Calculated properties

YTlTe<sub>2</sub> in R-3m | r2SCAN+rVV10 | volume: 34 Å³/atom